Calculated properties

cubic AgIr<sub>3</sub> [Pm-3m, no. 221] was studied in DFT-r2SCAN, where its DOS near E<sub>F</sub> (about ±0.4 eV) equals 1.397 states/eV per atom.
A neutral missing Hf atom (site 1 of 2) in orthorhombic TiHf<sub>2</sub>NbO<sub>8</sub> [Pmmm, no. 47] (36-atom supercell) was studied in optB88-vdW, where its DOS near E<sub>F</sub> (about ±0.4 eV) equals 0.164 states/eV per atom.
Within DFT-r2SCAN, Mg5Hg3 [P63/mcm] is found to have a DOS near E<sub>F</sub> (about ±0.4 eV) of 0.282 states/eV per atom.
Within DFT (LDA), a neutral Rh-on-Al antisite (next to 2 Ir and 6 Rh) in IrRh2Al3 [Cmmm] (24-atom cell) is found to have a DOS near E<sub>F</sub> (about ±0.4 eV) of 0.369 states/eV per atom.
Within r²SCAN+SOC, a substitutional Ta impurity at the Mo site in rhombohedral Mo<sub>3</sub>CP<sub>2</sub> [R32, no. 155] (dopant: Ta, 16.7%) is found to have a DOS near E<sub>F</sub> (about ±0.4 eV) of 0.361 states/eV per atom.
BaTi2As2O [P4/mmm] was studied in DFT-PBE, where its DOS near E<sub>F</sub> (about ±0.4 eV) equals 0.589 states/eV per atom.
Within DFT-PBEsol, a neutral missing Zr atom in gamma-CuTi-type ZrAg (32-atom supercell) is found to have a DOS near E<sub>F</sub> (about ±0.4 eV) of 0.625 states/eV per atom.
A substitutional Au impurity at the Cu site in trigonal Cu<sub>2</sub>Al<sub>3</sub> [P-3m1, no. 164] (1/12 substitution) was studied in DFT-r2SCAN, where its DOS near E<sub>F</sub> (about ±0.4 eV) equals 0.233 states/eV per atom.